According to a mean-field microkinetic model on rev-vdW-DF2 (worse than guessing on published processes), a thermal ALD process for TiSi₂ with a Ti(CH₃)Cl₃ dose, then a SiH₃CH₃ dose, on Si/Ti-terminated C54-TiSi₂(131) (cell axes a < b < c) (doses: 10 Pa for 2 s then 100 Pa for 10 s, with 5 s purges) (remark: this model missed its lab check; growth from the precursor alone may be false; the model has no sink for the precursor's carbon, so any that stays limits growth; saturation is unsure, as dense layers rebuild the surface; no growth of TiSi2, with solid C favoured; that may be false, as this functional puts deposition too far uphill) has a net Si growth per cycle (100 °C) of 0.00 atoms/nm², a net Ti growth per cycle (100 °C) of 0.00 atoms/nm², a net Si growth per cycle (200 °C) of 0.00 atoms/nm², a net Ti growth per cycle (200 °C) of 0.00 atoms/nm², a net Si growth per cycle (300 °C) of 0.00 atoms/nm² and a net Ti growth per cycle (300 °C) of 0.00 atoms/nm².

At the r2SCAN+rVV10 level, monolayer CuGaP₂S₆ in the CuInP₂S₆ structure (relaxed from a polar start, dipole pointing up) (remark: another form is lower than the polar one) shows a lattice constant of 5.974 Å.

According to ωB97M-V//ωB97X-D3(BJ), gaseous AsCl2(NiPr2) (name: dichloro(diisopropylamino)arsine) has a N 2p share of the orbital emptied by vertical ionization of 67 %, a C 2p share of the orbital emptied by vertical ionization of 15 %, a Cl 3p share of the orbital emptied by vertical ionization of 9 % and a root-mean-square radius of the orbital emptied by vertical ionization of 1.8 Å.

According to HSE06, a substitutional lithium impurity at the gallium site neighboring a substitutional manganese impurity at the gallium site in hexagonal GaN (charge 0, spin 1, about Cs symmetry, nucleus: Ga with 4 N at 1.93 to 2.01 Å, 3.2 Å from the atom with the most spin, mean of 2 alike) (remark: the isotropic part lacks core polarization) has a principal ⁶⁹Ga hyperfine value (smallest in size) of 24.9 MHz, a principal ⁶⁹Ga hyperfine value (middle in size) of 25.3 MHz and a principal ⁶⁹Ga hyperfine value (largest in size) of 31.0 MHz.